Computed values

| crystal | symmetry | system | method | remark | result | measured |
|---|---|---|---|---|---|---|
| Cs2RuO4 | No. 62 | - | r2SCAN meta-GGA | - | calculated band gap 1.38 eV | - |
| InSn2Bi | No. 59 | (011) facet | r2SCAN+rVV10 | - | vacuum work function 4.28 eV | - |
| MnFe2IrO6 | No. 12 | - | r2SCAN+U | - | ΔE_f -1.47 eV per atom | - |
| Bi2ZrO5 | No. 1 | - | r2SCAN+rVV10 | - | atomic volume 15.3 Å³ per atom | - |
| Co2Pd14S7 | No. 42 | - | r2SCAN meta-GGA | - | magnetization M 0.00 Bohr magnetons per atom | - |
| Mn3IrSi | P213 | - | r2SCAN meta-GGA | - | bulk modulus 147 GPa | - |
| VCrAl | No. 107 | - | r2SCAN meta-GGA | - | shear modulus G 103 GPa; Young's modulus of elasticity 241 GPa | - |
| NiAs-type MnO | - | - | r2SCAN+U | - | density 5.34 g/cm³; formation energy with respect to competing phases 106 meV/atom | MnO (Fm-3m): density = 5.37 g/cm³ (296 K) |
| Sr2B | No. 12 | - | r2SCAN meta-GGA | - | ΔE_f -0.12 eV per atom | - |
| SmAgUO5 | No. 129 | - | r2SCAN meta-GGA | 4f moments left out | magnetization M 0.00 Bohr magnetons per atom | - |
| AgGa4SnSb3 | No. 215 | - | r2SCAN+rVV10 | - | bulk modulus 57 GPa | - |
| full-Heusler Fe2TiSn | - | - | r2SCAN meta-GGA | - | bulk modulus 132 GPa | - |